- amorphous multicomponent oxide with In, Ga and Zn cations in a mole ratio of 2:3:1, O atom (bonded to 1 In, 1 Ga and 1 Zn; 3.75 Å from the defect) at an O vacancy holding two H (charge +2; as one H on metal and a hydroxyl; the missing O was bonded to 1 In and 2 Ga; nearest metals Ga at 1.9 Å, In at 2.1 Å, Ga at 2.5 Å, In at 3.1 Å and Ga at 3.5 Å): r2SCAN meta-GGA (remark: not checked against measurements; a learned potential made the glass; without the cell's charged background, about 0.2 eV higher per unit of positive charge; with the core hole its sign may differ) initial-state chemical shift of the O 1s binding energy from its mean in the defect-free film -0.09 eV, O 1s BE shift (initial state only, same atom, defective minus pristine) 0.15 eV
- amorphous Ga-Zn oxide (Ga:Zn = 5:1), O atom (bonded to 2 Ga and 1 Zn; 2.82 Å from the defect) at an O vacancy holding one H (charge +1; as H on metal; the missing O was bonded to 2 Ga and 1 Zn; nearest metals Ga at 2.0 Å, Ga at 2.0 Å, Zn at 2.6 Å, Ga at 3.1 Å and Ga at 3.3 Å): r2SCAN meta-GGA (remark: not checked against measurements; a learned potential made the glass; without the cell's charged background, about 0.2 eV higher per unit of positive charge; with the core hole its sign may differ) initial-state chemical shift of the O 1s binding energy from its mean in the defect-free film -0.01 eV, O 1s BE shift (initial state only, same atom, defective minus pristine) 0.26 eV
- amorphous In-Ga oxide (In:Ga = 3:1), O atom (bonded to 3 In; 2.59 Å from the defect) at an O vacancy holding one H (charge +1; as H on metal; the missing O was bonded to 2 In and 2 Ga; nearest metals Ga at 1.9 Å, In at 2.3 Å, Ga at 2.4 Å, In at 2.5 Å and Ga at 3.4 Å): r2SCAN meta-GGA (remark: not checked against measurements; a learned potential made the glass; the structure isn't a minimum in HSE06; includes a lasting rearrangement of the glass; without the cell's charged background, about 0.2 eV higher per unit of positive charge; with the core hole its sign may differ) initial-state chemical shift of the O 1s binding energy from its mean in the defect-free film 0.13 eV, O 1s BE shift (initial state only, same atom, defective minus pristine) 0.41 eV
- amorphous multicomponent oxide with In, Ga and Zn cations in a mole ratio of 1:4:1, O atom (bonded to 3 Ga; 3.43 Å from the defect) at interstitial H (charge +1; as a hydroxyl; nearest metals Ga at 2.4 Å, Ga at 2.4 Å, Ga at 2.8 Å, Zn at 3.0 Å and Ga at 3.1 Å): r2SCAN meta-GGA (remark: not checked against measurements; a learned potential made the glass; without the cell's charged background, about 0.2 eV higher per unit of positive charge; with the core hole its sign may differ) initial-state chemical shift of the O 1s binding energy from its mean in the defect-free film 0.09 eV, O 1s BE shift (initial state only, same atom, defective minus pristine) 0.10 eV
- a-InZnO (In:Zn = 1:3), O atom (bonded to 4 Zn; 2.75 Å from the defect) at an O vacancy holding one H (charge -1; as H on metal; the missing O was bonded to 1 In and 3 Zn; nearest metals Zn at 1.9 Å, Zn at 2.0 Å, Zn at 2.1 Å, In at 2.2 Å and Zn at 3.1 Å): r2SCAN meta-GGA (remark: not checked against measurements; a learned potential made the glass; it may ionize in a larger cell; metals trap two of the electrons, and in HSE06 such forms are almost never as stable as charge +1; without the cell's charged background, about 0.2 eV higher per unit of positive charge; with the core hole its sign may differ) initial-state chemical shift of the O 1s binding energy from its mean in the defect-free film -0.37 eV, O 1s BE shift (initial state only, same atom, defective minus pristine) 0.00 eV
- a-InGaO (In:Ga = 1:5), O atom (bonded to 3 Ga; 3.70 Å from the defect) (the lower in shift of 2 such) at an O vacancy holding one H (charge -1; as H on metal; the missing O was bonded to 4 Ga; nearest metals Ga at 1.4 Å, Ga at 1.8 Å, Ga at 2.3 Å, Ga at 2.5 Å and Ga at 3.3 Å): r2SCAN meta-GGA (remark: not checked against measurements; a learned potential made the glass; it may ionize in a larger cell; metals trap two of the electrons, and in HSE06 such forms are almost never as stable as charge +1; without the cell's charged background, about 0.2 eV higher per unit of positive charge; with the core hole its sign may differ) initial-state chemical shift of the O 1s binding energy from its mean in the defect-free film -1.03 eV, O 1s BE shift (initial state only, same atom, defective minus pristine) -0.06 eV
- a-GaZnO (Ga:Zn = 1:1), O atom (bonded to 2 Ga and 1 Zn; 2.87 Å from the defect) at an O vacancy (charge +2; the missing O was bonded to 2 Ga and 1 Zn; nearest metals Ga at 3.0 Å, Zn at 3.0 Å, Ga at 3.0 Å, Ga at 3.0 Å and Ga at 3.7 Å): r2SCAN meta-GGA (remark: not checked against measurements; a learned potential made the glass; includes a lasting rearrangement of the glass; without the cell's charged background, about 0.2 eV higher per unit of positive charge; with the core hole its sign may differ) initial-state chemical shift of the O 1s binding energy from its mean in the defect-free film -0.20 eV, O 1s BE shift (initial state only, same atom, defective minus pristine) 0.07 eV
- amorphous multicomponent oxide with In, Ga and Zn cations in a mole ratio of 2:1:2, O atom (bonded to 3 In and 1 Zn; 2.49 Å from the defect) at an O vacancy (charge +2; the missing O was bonded to 3 In; nearest metals In at 2.3 Å, In at 2.4 Å, In at 2.5 Å, Zn at 3.2 Å and In at 3.4 Å): r2SCAN meta-GGA (remark: not checked against measurements; a learned potential made the glass; includes a lasting rearrangement of the glass; without the cell's charged background, about 0.2 eV higher per unit of positive charge; with the core hole its sign may differ) initial-state chemical shift of the O 1s binding energy from its mean in the defect-free film 1.00 eV, O 1s BE shift (initial state only, same atom, defective minus pristine) 0.59 eV
- am-Ga₂O₃, O atom (bonded to 3 Ga; 3.92 Å from the defect) at an O vacancy holding one H (charge +1; as H on metal; the missing O was bonded to 3 Ga; nearest metals Ga at 1.8 Å, Ga at 2.2 Å, Ga at 2.3 Å, Ga at 3.1 Å and Ga at 3.6 Å): r2SCAN meta-GGA (remark: not checked against measurements; a learned potential made the glass; without the cell's charged background, about 0.2 eV higher per unit of positive charge; with the core hole its sign may differ) initial-state chemical shift of the O 1s binding energy from its mean in the defect-free film 0.07 eV, O 1s BE shift (initial state only, same atom, defective minus pristine) -0.01 eV
- amorphous multicomponent oxide with In, Ga and Zn cations in a mole ratio of 1:3:6, O atom (bonded to 1 Ga and 2 Zn; 3.86 Å from the defect) at interstitial H (charge +1; as a hydroxyl; nearest metals Zn at 2.4 Å, Zn at 2.4 Å, Zn at 2.5 Å, Ga at 2.6 Å and Zn at 2.6 Å): r2SCAN meta-GGA (remark: not checked against measurements; a learned potential made the glass; without the cell's charged background, about 0.2 eV higher per unit of positive charge; with the core hole its sign may differ) initial-state chemical shift of the O 1s binding energy from its mean in the defect-free film -0.41 eV, O 1s BE shift (initial state only, same atom, defective minus pristine) -0.14 eV
- amorphous In-Zn oxide (In:Zn = 5:1), O atom (bonded to 4 In; 2.51 Å from the defect) at interstitial H (charge +1; as a hydroxyl; nearest metals In at 2.6 Å, In at 2.6 Å, In at 2.6 Å, In at 2.8 Å and Zn at 2.8 Å): r2SCAN meta-GGA (remark: not checked against measurements; a learned potential made the glass; includes a lasting rearrangement of the glass; without the cell's charged background, about 0.2 eV higher per unit of positive charge; with the core hole its sign may differ) initial-state chemical shift of the O 1s binding energy from its mean in the defect-free film 0.13 eV, O 1s BE shift (initial state only, same atom, defective minus pristine) -0.02 eV
- amorphous multicomponent oxide with In, Ga and Zn cations in a mole ratio of 1:3:2, O atom (bonded to 1 In, 1 Ga and 2 Zn; 2.87 Å from the defect) at interstitial H (charge +1; as a hydroxyl; nearest metals Ga at 2.4 Å, Zn at 2.6 Å, In at 3.0 Å, Ga at 3.1 Å and Zn at 3.3 Å): r2SCAN meta-GGA (remark: not checked against measurements; a learned potential made the glass; without the cell's charged background, about 0.2 eV higher per unit of positive charge; with the core hole its sign may differ) initial-state chemical shift of the O 1s binding energy from its mean in the defect-free film -0.34 eV, O 1s BE shift (initial state only, same atom, defective minus pristine) -0.10 eV
- amorphous Ga-Zn oxide (Ga:Zn = 1:2), O atom (bonded to 4 Zn; 2.66 Å from the defect) at interstitial H (charge -1; as H on metal; nearest metals Zn at 1.6 Å, Zn at 1.7 Å, Zn at 2.3 Å, Zn at 2.5 Å and Ga at 2.9 Å): r2SCAN meta-GGA (remark: not checked against measurements; a learned potential made the glass; usually not the lowest form at this charge; without the cell's charged background, about 0.2 eV higher per unit of positive charge; with the core hole its sign may differ) initial-state chemical shift of the O 1s binding energy from its mean in the defect-free film -0.31 eV, O 1s BE shift (initial state only, same atom, defective minus pristine) -0.20 eV
- amorphous multicomponent oxide with In, Ga and Zn cations in a mole ratio of 10:1:1, O atom (of a hydroxyl; neighbours In at 2.14 Å (which has 5 O), In at 2.20 Å (6 O); H at 0.977 Å; 0.98 Å from the defect) at interstitial H (charge +1; as a hydroxyl; nearest metals In at 2.6 Å, Ga at 2.7 Å, In at 2.7 Å, In at 3.3 Å and In at 3.4 Å): r2SCAN meta-GGA (remark: not checked against measurements; a learned potential made the glass; includes a lasting rearrangement of the glass; without the cell's charged background, about 0.2 eV higher per unit of positive charge; with the core hole its sign may differ) initial-state chemical shift of the O 1s binding energy from its mean in the defect-free film 0.71 eV, O 1s BE shift (initial state only, same atom, defective minus pristine) 0.66 eV
- amorphous In-Zn oxide (In:Zn = 2:1), O atom (bonded to 2 In and 2 Zn; 3.16 Å from the defect) at interstitial H (charge -1; as H on metal; nearest metals Zn at 1.7 Å, In at 1.9 Å, In at 2.7 Å, In at 3.1 Å and In at 3.2 Å): r2SCAN meta-GGA (remark: not checked against measurements; a learned potential made the glass; usually not the lowest form at this charge; without the cell's charged background, about 0.2 eV higher per unit of positive charge; with the core hole its sign may differ) initial-state chemical shift of the O 1s binding energy from its mean in the defect-free film -0.16 eV, O 1s BE shift (initial state only, same atom, defective minus pristine) -0.30 eV
- amorphous In-Zn oxide (In:Zn = 1:5), O atom (bonded to 1 In and 3 Zn; 3.13 Å from the defect) at an O vacancy (charge 0; the missing O was bonded to 1 In and 3 Zn; nearest metals Zn at 1.5 Å, Zn at 2.0 Å, Zn at 2.4 Å, In at 2.5 Å and Zn at 3.1 Å): r2SCAN meta-GGA (remark: not checked against measurements; a learned potential made the glass; with the core hole its sign may differ) initial-state chemical shift of the O 1s binding energy from its mean in the defect-free film 0.23 eV, O 1s BE shift (initial state only, same atom, defective minus pristine) 0.14 eV
- amorphous InGaZnO₄ with a low mass density of 5.53 g cm⁻³, O atom (bonded to 1 In, 1 Ga and 2 Zn; 2.57 Å from the defect) at an O vacancy holding one H (charge -1; as H on metal; the missing O was bonded to 3 In and 1 Zn; nearest metals Zn at 2.1 Å, In at 2.3 Å, In at 2.5 Å, In at 2.5 Å and In at 2.8 Å): r2SCAN meta-GGA (remark: not checked against measurements; a learned potential made the glass; it may ionize in a larger cell; metals trap two of the electrons, and in HSE06 such forms are almost never as stable as charge +1; without the cell's charged background, about 0.2 eV higher per unit of positive charge; with the core hole its sign may differ) initial-state chemical shift of the O 1s binding energy from its mean in the defect-free film -0.12 eV, O 1s BE shift (initial state only, same atom, defective minus pristine) -0.04 eV
- a-InGaO (In:Ga = 1:2), O atom (bonded to 1 In and 2 Ga; 3.43 Å from the defect) at interstitial H (charge +1; as a hydroxyl; nearest metals Ga at 2.5 Å, In at 2.6 Å, Ga at 2.7 Å, Ga at 2.8 Å and In at 3.2 Å): r2SCAN meta-GGA (remark: not checked against measurements; a learned potential made the glass; without the cell's charged background, about 0.2 eV higher per unit of positive charge; with the core hole its sign may differ) initial-state chemical shift of the O 1s binding energy from its mean in the defect-free film 0.20 eV, O 1s BE shift (initial state only, same atom, defective minus pristine) 0.16 eV
- a-InZnO (In:Zn = 1:2), O atom (bonded to 1 In and 3 Zn; 3.23 Å from the defect) at interstitial H (charge -1; as H on metal; nearest metals Zn at 1.6 Å, In at 2.2 Å, Zn at 2.4 Å, In at 3.1 Å and Zn at 3.1 Å): r2SCAN meta-GGA (remark: not checked against measurements; a learned potential made the glass; usually not the lowest form at this charge; without the cell's charged background, about 0.2 eV higher per unit of positive charge; with the core hole its sign may differ) initial-state chemical shift of the O 1s binding energy from its mean in the defect-free film 0.02 eV, O 1s BE shift (initial state only, same atom, defective minus pristine) 0.12 eV
- a-GaZnO (Ga:Zn = 2:1), O atom (bonded to 2 Ga and 1 Zn; 3.03 Å from the defect) at interstitial H (charge +1; as a hydroxyl; nearest metals Ga at 2.3 Å, Zn at 2.4 Å, Ga at 2.5 Å, Ga at 2.5 Å and Zn at 2.6 Å): r2SCAN meta-GGA (remark: not checked against measurements; a learned potential made the glass; without the cell's charged background, about 0.2 eV higher per unit of positive charge; with the core hole its sign may differ) initial-state chemical shift of the O 1s binding energy from its mean in the defect-free film -0.27 eV, O 1s BE shift (initial state only, same atom, defective minus pristine) 0.36 eV
- a-GaZnO (Ga:Zn = 1:5), O atom (bonded to 4 Zn; 3.48 Å from the defect) at an O vacancy holding one H (charge +1; as H on metal; the missing O was bonded to 2 Ga and 1 Zn; nearest metals Ga at 1.9 Å, Ga at 2.0 Å, Zn at 2.6 Å, Zn at 3.0 Å and Zn at 3.4 Å): r2SCAN meta-GGA (remark: not checked against measurements; a learned potential made the glass; without the cell's charged background, about 0.2 eV higher per unit of positive charge; with the core hole its sign may differ) initial-state chemical shift of the O 1s binding energy from its mean in the defect-free film 0.48 eV, O 1s BE shift (initial state only, same atom, defective minus pristine) 0.10 eV
- amorphous multicomponent oxide with In, Ga and Zn cations in a mole ratio of 2:1:3, O atom (bonded to 2 In and 2 Zn; 2.63 Å from the defect) at an O vacancy holding two H (charge 0; as two H on metals; the missing O was bonded to 3 In and 1 Zn; nearest metals In at 2.0 Å, In at 2.1 Å, Zn at 2.5 Å, In at 2.6 Å and Zn at 3.2 Å): r2SCAN meta-GGA (remark: not checked against measurements; a learned potential made the glass; with the core hole its sign may differ) initial-state chemical shift of the O 1s binding energy from its mean in the defect-free film 0.61 eV, O 1s BE shift (initial state only, same atom, defective minus pristine) 0.04 eV
- amorphous multicomponent oxide with In, Ga and Zn cations in a mole ratio of 2:1:1, O atom (bonded to 2 In, 1 Ga and 1 Zn; to 1 In, 1 Ga and 1 Zn without the defect; 2.54 Å from the defect) at an O vacancy with one H 3.7 Å away (charge -1; as H on metal; the missing O was bonded to 1 In, 1 Ga and 1 Zn; the metals nearest to the vacant site are In at 2.2 Å, In at 2.6 Å, Ga at 3.3 Å, Zn at 3.6 Å and Ga at 3.8 Å): r2SCAN meta-GGA (remark: not checked against measurements; a learned potential made the glass; it may ionize in a larger cell; metals trap two of the electrons, and in HSE06 such forms are almost never as stable as charge +1; includes a lasting rearrangement of the glass; without the cell's charged background, about 0.2 eV higher per unit of positive charge; with the core hole its sign may differ) initial-state chemical shift of the O 1s binding energy from its mean in the defect-free film -0.59 eV, O 1s BE shift (initial state only, same atom, defective minus pristine) -0.11 eV
- a-InGaO (In:Ga = 2:1), O atom (bonded to 4 In; 3.54 Å from the defect) at interstitial H (charge +1; as a hydroxyl; nearest metals In at 2.4 Å, In at 2.4 Å, In at 2.7 Å, Ga at 2.7 Å and Ga at 2.9 Å): r2SCAN meta-GGA (remark: not checked against measurements; a learned potential made the glass; without the cell's charged background, about 0.2 eV higher per unit of positive charge; with the core hole its sign may differ) initial-state chemical shift of the O 1s binding energy from its mean in the defect-free film 0.28 eV, O 1s BE shift (initial state only, same atom, defective minus pristine) 0.07 eV
- a-InGaO (In:Ga = 1:1), O atom (neighbours Ga at 1.82 Å (which has 4 O), Ga at 2.00 Å (4 O), In at 2.16 Å (6 O), In at 2.31 Å (6 O); 2.33 Å from the defect) at an O vacancy holding one H (charge +1; as H on metal; the missing O was bonded to 1 In and 2 Ga; nearest metals Ga at 1.9 Å, In at 2.2 Å, Ga at 2.4 Å, Ga at 2.9 Å and Ga at 3.5 Å): r2SCAN meta-GGA (remark: not checked against measurements; a learned potential made the glass; without the cell's charged background, about 0.2 eV higher per unit of positive charge; with the core hole its sign may differ) initial-state chemical shift of the O 1s binding energy from its mean in the defect-free film 0.78 eV, O 1s BE shift (initial state only, same atom, defective minus pristine) 0.61 eV
- amorphous multicomponent oxide with In, Ga and Zn cations in a mole ratio of 3:2:1, O atom (bonded to 1 In, 1 Ga and 2 Zn; 3.26 Å from the defect) at an O vacancy holding two H (charge 0; as two H on metals; the missing O was bonded to 2 In, 1 Ga and 1 Zn; nearest metals Zn at 1.7 Å, Ga at 2.0 Å, In at 2.8 Å, In at 2.8 Å and In at 3.2 Å): r2SCAN meta-GGA (remark: not checked against measurements; a learned potential made the glass; includes a lasting rearrangement of the glass; with the core hole its sign may differ) initial-state chemical shift of the O 1s binding energy from its mean in the defect-free film 0.74 eV, O 1s BE shift (initial state only, same atom, defective minus pristine) 0.23 eV
- amorphous multicomponent oxide with In, Ga and Zn cations in a mole ratio of 4:1:1, O atom (bonded to 3 In; 3.67 Å from the defect) at interstitial H (charge -1; as H on metal; nearest metals Zn at 1.6 Å, In at 2.4 Å, Ga at 2.9 Å, In at 3.0 Å and In at 3.0 Å): r2SCAN meta-GGA (remark: not checked against measurements; a learned potential made the glass; usually not the lowest form at this charge; without the cell's charged background, about 0.2 eV higher per unit of positive charge; with the core hole its sign may differ) initial-state chemical shift of the O 1s binding energy from its mean in the defect-free film -0.23 eV, O 1s BE shift (initial state only, same atom, defective minus pristine) 0.02 eV